First-principles data

[r2SCAN meta-GGA] BiO2Zr2 [I4/mmm], neutral vacancy on the Bi sublattice (V(Bi)), 25-atom host supercell, chemical potentials taken from the elemental phases: formation energy = 2.29 eV
[r2SCAN meta-GGA] As2Au4Sr [P42/mnm], neutral vacancy on the As sublattice (V(As)), 28-atom host supercell, chemical potentials taken from the elemental phases: formation energy = 0.39 eV
[r2SCAN+D3(BJ)-ATM] Mg3O7Zn4 [Imm2], neutral vacancy on the Zn sublattice (V(Zn)) (site 1 of 2), 28-atom host supercell, chemical potentials taken from the elemental phases (remark: doubtful: it includes the strain energy of another functional's geometry): formation energy = 6.49 eV
[r2SCAN meta-GGA] Nb4AlGeC2 [P-6m2], neutral Ar interstitial, 32-atom cell, from the pure elements: formation energy = 7.61 eV
[r2SCAN+rVV10] ordered InGaS1.5Se1.5 [Cm], neutral vacancy on the In sublattice (V(In)) (5-fold site), 30-atom host supercell, chemical potentials taken from the elemental phases (remark: doubtful: it includes the strain energy of another functional's geometry): formation energy = 3.07 eV
[DFT (PBEsol)] Mo5Nb6Pt [C2/m], neutral Nb-on-Mo antisite defect (Nb(Mo)) (site 3 of 3), 24-atom host supercell, chemical potentials taken from the elemental phases: formation energy = 0.10 eV
[SevenNet-l3i5 (machine-learned potential)] BiPd14Pt [Amm2], neutral vacancy on the Pd sublattice (V(Pd)) (site 2 of 7), 32-atom host supercell, chemical potentials taken from the elemental phases: formation energy = 0.86 eV
[r2SCAN-L] Ir4Sb3SnSr2 [P-4m2], neutral vacancy on the Sr sublattice (V(Sr)), 30-atom host supercell, chemical potentials taken from the elemental phases (remark: doubtful: it includes the strain energy of another functional's geometry): formation energy = 3.33 eV
[DFT (PBEsol)] BIr6Ti2 [Fm-3m], neutral vacancy on the B sublattice (V(B)), 36-atom host supercell, chemical potentials taken from the elemental phases: formation energy = 0.26 eV
[r2SCAN meta-GGA] Al6PtSr [P4/mmm], neutral native Sr interstitial (Sr(i)), 32-atom host supercell, chemical potentials taken from the elemental phases: formation energy = 2.86 eV
[HSE06 hybrid DFT] Al3As2Ga3P4 [Cm], neutral vacancy on the Al sublattice (V(Al)) (next to 4 P), 36-atom host supercell, chemical potentials taken from the elemental phases (remark: doubtful: it includes the strain energy of another functional's geometry): formation energy = 5.71 eV
[r2SCAN meta-GGA] Ru3CoRh2Al6 [Cmmm], neutral Ru vacancy (site 1 of 2), 36-atom cell, from the pure elements (remark: doubtful): formation energy = 1.90 eV